Calculated properties

We ran r2SCAN+D4 on Bi substituting for Te in K3TeH (space group Pm-3m) (1 in 8) and found that its total magnetic moment per cell is 1 μ_B.
When neutral antisite S on the Mo sublattice (SMo) (next to 6 S) in monoclinic Mo3 Re2 S7 Te3 (space group #8) (30-atom simulation cell, with respect to the elemental phases) is calculated with DFT-HSE06 (remark: doubtful: it includes the strain energy of another functional's geometry), the formation energy E_f is 6.6 eV.